| Compound | Symmetry | Case | Method | Remark | Result |
|---|---|---|---|---|---|
| Ba2CrS3 | Pnma | - | r2SCAN+rVV10 | - | √⟨u_a²⟩ of Ba at 298 K 0.107 Å; root mean square displacement (RMSD) of Ba along the crystallographic b axis at 298 K 0.100 Å; square root of the c-axis mean-square displacement (MSD) of Ba at 298 K 0.102 Å; √⟨u_a²⟩ of Cr at 298 K 0.102 Å; root mean square displacement (RMSD) of Cr along the crystallographic b axis at 298 K 0.096 Å; square root of the c-axis mean-square displacement (MSD) of Cr at 298 K 0.103 Å |
| Zr$_2$InN | P6$_3$/mmc | - | DFT-r2SCAN | - | phonon energy ħω below which 50% of the resistivity ρ(77 K) arises 15 meV |
| Be$_2$Ge$_2$As$_3$P | C2 | conduction electrons | r2SCAN + spin-orbit coupling | The undoped crystal's own electrons and holes change the coefficient by 10 μV/K or more up to 10¹⁸ per cm³ at 900 K, and the second set's often at heavier doping and lower temperature too. Those values hang on the gap, and on giving electrons and holes the same relaxation time. r2SCAN usually makes a gap too narrow. HSE06 gives these bands a gap of 1.24 eV | S (600 K, doping 1e+18 cm⁻³) -528 μV K⁻¹; S (600 K, doping 1e+19 cm⁻³) -333 μV K⁻¹; S (600 K, doping 1e+20 cm⁻³) -161 μV K⁻¹; S (600 K, doping 1e+21 cm⁻³) -78 μV K⁻¹ |
| BiMnS$_2$Br | C2/m | at 300 K | DFT-r2SCAN | - | median mean free path of heat-carrying phonons 14 nm; v$_{median}$ of heat-carrying phonons 1.7 km s⁻¹; median relaxation time τ of the heat carriers 8.1 ps |
| Ba3Ir2O9 | R-3c | - | DFT-r2SCAN | - | one-dimensional r.m.s. amplitude of vibration of barium atoms at 298 K 0.097 Å; one-dimensional r.m.s. amplitude of vibration of iridium atoms at 298 K 0.076 Å; one-dimensional r.m.s. amplitude of vibration of oxygen atoms at 298 K 0.100 Å |
| paralaurionite (Pb(OH)Cl) | - | - | r2SCAN+rVV10 | - | one-dimensional r.m.s. amplitude of vibration of lead atoms at 298 K 0.129 Å; one-dimensional r.m.s. amplitude of vibration of oxygen atoms at 298 K 0.125 Å; one-dimensional r.m.s. amplitude of vibration of hydrogen atoms at 298 K 0.210 Å; one-dimensional r.m.s. amplitude of vibration of chlorine atoms at 298 K 0.148 Å |
| ZnAl$_2$GeN$_4$ | I$\bar{4}$2m | - | DFT-r2SCAN | signs depend on the cell's orientation | d14 coefficient -2.4 pC/N; d36 coefficient -2.7 pC/N |
| BaAl$_2$Si$_2$O$_8$ | C2/c | - | DFT-r2SCAN | - | average phonon frequency of the Ba atoms 87 cm^-1; average phonon frequency of the Al atoms 494 cm^-1; average phonon frequency of the Si atoms 602 cm^-1; average phonon frequency of the O atoms 505 cm^-1 |
| Li$_5$TcO$_6$ | C2/m | - | DFT-r2SCAN | - | F$_{vib}$(50 K) 73 meV/atom; F$_{vib}$(100 K) 72 meV/atom; F$_{vib}$(200 K) 67 meV/atom; F$_{vib}$(298 K) 55 meV/atom; F$_{vib}$(600 K) -18 meV/atom; F$_{vib}$(1000 K) -169 meV/atom |
| MgMnMo$_2$N$_4$ | P2/c | at 300 K | DFT-r2SCAN | - | median v$_g$ (heat carriers, lowest-κ direction) 3.8 km s⁻¹; τ$_{median}$ of heat carriers along the axis of smallest κ 8.8 ps |
| ordered Hg$_{0.25}$Cd$_{0.75}$Te | P$\bar{4}$m2 | valence-band holes | r2SCAN + spin-orbit coupling | The undoped crystal's own electrons and holes change the coefficient by 10 μV/K or more up to 10¹⁸ per cm³ at 600 K and up to 10¹⁹ at 900 K, and the second set's often at heavier doping and lower temperature too. Those values, of which some even have their sign reversed, hang on the gap, and on giving electrons and holes the same relaxation time. r2SCAN usually makes a gap too narrow. HSE06 gives these bands a gap of 0.84 eV | S (900 K, doping 1e+18 cm⁻³) -24 μV K⁻¹; S (900 K, doping 1e+19 cm⁻³) 380 μV K⁻¹; S (900 K, doping 1e+20 cm⁻³) 217 μV K⁻¹; S (900 K, doping 1e+21 cm⁻³) 85 μV K⁻¹ |
| BaSeO$_4$ | I4$_1$/a | - | DFT-r2SCAN | - | phonon cut-off frequency ν$_{max}$ 926 cm^-1; zone-center wavenumber ν$_{LO}$ of the highest longitudinal mode 926 cm^-1; mean vibrational frequency 356 cm^-1; Debye temperature from the mean lattice vibrational frequency 682 K; largest phonon DOS gap 399 cm^-1; E$_{ZPE}$ 66.2 meV/atom |
| Sm$_2$O$_2$(CN$_2$) | P$\bar{3}$m1 | - | DFT-r2SCAN | - | shortest C–N distance 1.23 Å; shortest Sm–O distance 2.30 Å |
| NaFeF$_3$ | Cmcm | at 300 K | r2SCAN+U | - | phonon thermal conductivity (κ$_{ph}$) 2.4 W/m-K; lattice thermal conductivity κ$_{pure}$ of isotopically pure material 2.4 W/m-K; phonon thermal conductivity κ$_{ph}$ in grains of size 100 nm 2.2 W/m-K; phonon thermal diffusivity 0.78 mm²/s; C$_V$ 3.13 MJ/(m³ K); heat-capacity-weighted anharmonic linewidth-to-frequency ratio in percent 6.1 |
| BaCa$_2$Zr$_2$O$_7$ | Imm2 | - | DFT-r2SCAN | - | F$_{vib}$(50 K) 56 meV/atom; F$_{vib}$(100 K) 54 meV/atom; F$_{vib}$(200 K) 43 meV/atom; F$_{vib}$(298 K) 23 meV/atom; F$_{vib}$(600 K) -76 meV/atom; F$_{vib}$(1000 K) -263 meV/atom |
| trippkeite (CuAs$_2$O$_4$) | - | at 300 K | DFT-r2SCAN | - | median v$_g$ (heat carriers, lowest-κ direction) 1.6 km s⁻¹; τ$_{median}$ of heat carriers along the axis of smallest κ 7.1 ps |
| La$_2$Si$_2$O$_7$ | P1 | conduction electrons | r2SCAN + spin-orbit coupling | The electrons are so heavy that they may hop rather than move in bands, which the calculation assumes | S (600 K, doping 1e+18 cm⁻³) -764 μV K⁻¹; S (600 K, doping 1e+19 cm⁻³) -566 μV K⁻¹; S (600 K, doping 1e+20 cm⁻³) -367 μV K⁻¹; S (600 K, doping 1e+21 cm⁻³) -166 μV K⁻¹ |
| AuAsSe | Pca21 | - | HSE06 + spin-orbit coupling | - | intrinsic carrier density at 600 K 6.6e+16 cm⁻³; intrinsic carrier density at 900 K 1.3e+18 cm⁻³ |
| ordered InAs$_{0.875}$P$_{0.125}$ | F$\bar{4}$3m | - | HSE06 + spin-orbit coupling | - | 300 K thermoelectric power (TEP) without doping -644 μV K⁻¹; 600 K thermoelectric power (TEP) without doping -310 μV K⁻¹; 900 K thermoelectric power (TEP) without doping -201 μV K⁻¹ |
| MgInAlSe$_4$ | I$\bar{4}$ | - | r2SCAN+rVV10 | - | one-dimensional r.m.s. amplitude of vibration of magnesium atoms at 0 K 0.061 Å; one-dimensional r.m.s. amplitude of vibration of indium atoms at 0 K 0.042 Å; one-dimensional r.m.s. amplitude of vibration of aluminum atoms at 0 K 0.054 Å; one-dimensional r.m.s. amplitude of vibration of selenium atoms at 0 K 0.046 Å |
| BaGaAlSe4 | P4/nbm | holes | r2SCAN + spin-orbit coupling | - | peak relaxation-time-normalized power factor at 300 K 9.2 ×10¹⁰ W/(m K² s); peak relaxation-time-normalized power factor at 600 K 21 ×10¹⁰ W/(m K² s); peak relaxation-time-normalized power factor at 900 K 26 ×10¹⁰ W/(m K² s) |
| ScZrNi$_2$Al$_4$ | Amm2 | - | DFT-r2SCAN | - | Drude plasma frequency in the a direction 1.7 eV; ħω_p,b 3.9 eV; c-axis plasma frequency 3.9 eV |
| Cu$_2$MoO$_4$ | Fd$\bar{3}$m | - | HSE06 + spin-orbit coupling | - | intrinsic carrier density at 900 K 8.9e+15 cm⁻³ |
| CuCo4AlSe8 | F-43m | - | DFT-r2SCAN | - | k²_max (thickness-shear mode) 0.1 %; maximum clamped-film piezoelectric constant e$_{31}$,f 0.08 C m⁻²; energy harvesting figure of merit in the optimum orientation 0.05 GPa |